one additional He atom incorporated in an amorphous Ti35Si22N43 matrix, in one cell, at the highest saddle of the easiest endless path, with nearby atoms Si 1.95, N 1.97, N 1.99, Si 2.09, N 2.25, Ti 2.34, Ti 2.93 Å away / r2SCAN (remark: a learned potential made the glass; no mode is imaginary here, as the unstable one also moves the host) / vibration frequency of the softest of the three helium modes in a static host 87 cm⁻¹ / He local vibrational mode (LVM) frequency (middle of three, fixed host) 574 cm⁻¹ / frequency of the highest of three localized He vibrations with the host held fixed 1041 cm⁻¹